{"formula": "NaLi₂MoF₆", "sg": "R3̄", "xc": "r²SCAN", "remark": "without LO-TO splitting", "ω_max(Γ) [cm^-1]": 533}
{"formula": "CsAcTeSe", "sg": "R3m", "xc": "MACE-MPA-0 (machine-learned potential)", "average volume per atom [A^3/atom]": 43.7}
{"formula": "Ba₂MgIn₃", "sg": "Cm", "case": "+1.5% biaxial strain in the (001) plane, other dimensions held", "xc": "r2SCAN+SOC", "density of states N(E) averaged over approximately EF ± 0.2 eV [states/eV per atom]": 0.491}
{"formula": "Ag₂CdSiSe₃Te", "sg": "Cm", "case": "-3% biaxial strain in the (100) plane", "xc": "PBEsol", "remark": "without LO-TO splitting", "ω_max(Γ) [cm^-1]": 412}